{"formula": "tetragonal TcHf2B2", "sg": "P4/mbm", "xc": "r2SCAN, from the Fermi surface", "mean plasma frequency [eV]": 3.97}
{"formula": "tetragonal RuO2", "sg": "I4/m", "xc": "r2SCAN+rVV10, from the Fermi surface", "mean plasma frequency [eV]": 1.15, "experiment": "RuO2 (P42/mnm): plasma energy 5.22 eV (Drude term of Drude-Lorentz fit, bulk)"}
{"formula": "orthorhombic InY4Te3", "sg": "Cmmm", "xc": "r2SCAN+rVV10, from the Fermi surface", "mean plasma frequency [eV]": 3.42}
{"formula": "monoclinic HfTb3S6", "sg": "P2_1/m", "xc": "r2SCAN+rVV10, from the Fermi surface", "mean plasma frequency [eV]": 1.34}
{"formula": "ZrCr2", "sg": "I41/amd", "xc": "r2SCAN, from the Fermi surface", "mean plasma frequency [eV]": 2.74}
{"formula": "monoclinic AsTeSe4", "sg": "C2/m", "xc": "r2SCAN+rVV10, from the Fermi surface", "mean plasma frequency [eV]": 3.34}
{"formula": "cubic Cu12Li3Si4", "sg": "I-43d", "xc": "r2SCAN, from the Fermi surface", "mean plasma frequency [eV]": 3.78}
{"formula": "rhombohedral AlZn3", "sg": "R-3m", "xc": "r2SCAN, from the Fermi surface", "mean plasma frequency [eV]": 7.70}
{"formula": "tetragonal CuNdSb2", "sg": "P4/nmm", "xc": "r2SCAN, from the Fermi surface", "mean plasma frequency [eV]": 4.87}
{"formula": "orthorhombic Cu3Ge", "xc": "r2SCAN, from the Fermi surface", "mean plasma frequency [eV]": 7.00}
{"formula": "Cu4CdSn", "sg": "F-43m", "xc": "r2SCAN, from the Fermi surface", "mean plasma frequency [eV]": 5.47}
{"formula": "tetragonal PbIn2Tl", "sg": "P4/mmm", "xc": "r2SCAN+rVV10, from the Fermi surface", "mean plasma frequency [eV]": 8.31}
{"formula": "cubic Hg2SbOF6", "sg": "Fd-3m", "xc": "r2SCAN+rVV10, from the Fermi surface", "mean plasma frequency [eV]": 0.85}
{"formula": "monoclinic W3NaTe3", "sg": "C2/m", "xc": "r2SCAN+rVV10, from the Fermi surface", "mean plasma frequency [eV]": 1.75}
{"formula": "perovskite NiLiH3", "xc": "r2SCAN, from the Fermi surface", "mean plasma frequency [eV]": 6.30}
{"formula": "Pd3Pt2In3", "sg": "Cmmm", "xc": "r2SCAN, from the Fermi surface", "mean plasma frequency [eV]": 4.54}